DFT results

Task: estimate the r2SCAN+rVV10 result for the reaction Mo(MeCp)(CO)2(NO) → Mo(MeCp)(CO)(NO)* + CO (Mo(MeCp)(CO)2(NO) = dicarbonyl(methylcyclopentadienyl)(nitrosyl)molybdenum) at a full inhibitor layer of acetic acid (bound by AcOH + OH* → C2H3O2* + H2O; 3.4 per nm²) on amorphous SiO2 with 4.1 OH per nm² (1.45 nm² cell) (remark: an unconfirmed saddle; one patch of a glass that a learned potential made; the slab has a lower form).
Answer: net Bader charge of the reacting O atom at the TS -1.68 e, net Bader charge of the reacting Mo atom at the TS 1.49 e and net Bader charge of the reacting C atom at the TS 1.13 e

Task: estimate the r2SCAN+rVV10 result for the reaction O-H* + ZnEt2 → O-ZnEt* + C2H6 (ZnEt2 = diethylzinc) on amorphous HfO2 with 6.7 OH per nm² (1.19 nm² cell) (remark: one patch of a glass that a learned potential made).
Answer: net Bader charge of the reacting O atom at the TS -1.32 e, net Bader charge of the reacting H atom at the TS 0.46 e, net Bader charge of the reacting Zn atom at the TS 0.98 e and net Bader charge of the reacting C atom at the TS -0.38 e